First-principles data

rev-vdW-DF2 run on FeTe (Cmme) finished: net moment = 0.00 μB per atom
DFT (PBEsol) run on hexagonal erbium disilicide, uniaxial ε_[0001] = +2%, ε_⊥ = 0 (remark: doubtful: the cells may be in different spin or electronic states, so their differences needn't come from the stated change) finished: net moment = 0.74 μB per atom
B3LYP run on tetragonal ZnCoTe2 (P-4m2), biaxially strained by -1.5% in the (001) plane finished: net moment = 0.00 μB per atom
DFT-LDA run on NiAs-type chromium antimonide (P6_3/mmc), at a pressure of 2.5 GPa finished: net moment = 1.11 μB per atom
LAK run on tetragonal VMg7 (I4/mmm) finished: net moment = 0.00 μB per atom
PBE+U run on orthorhombic Mn4YBa2O8 (Cmmm) finished: net moment = 1.22 μB per atom
rSCAN run on tetragonal Cr3Hf2N5 (I4/mmm) (remark: not the ground state) finished: net moment = 0.85 μB per atom
r2SCAN meta-GGA run on Cs3ErBr6 (Fm-3m) finished: net moment = 0.30 μB per atom